Computed values

willemite-II Si3N4, neutral vacant silicon site, 28-atom cell, N-rich
functional: MACE-MPA-0+D3(BJ) (machine-learned potential)
E_form: 8.6 eV

Sr2CoNiO5 (space group P4/mmm)
functional: SevenNet-0 (machine-learned potential)
single-crystal elastic constant C44: 32.88 GPa
ν (Hill average): 0.323
polycrystalline longitudinal elastic wave velocity vl: 5.314 km s⁻¹
transverse wave speed cT in a polycrystalline solid: 2.718 km s⁻¹
Debye temperature from elastic constants: 387.8 K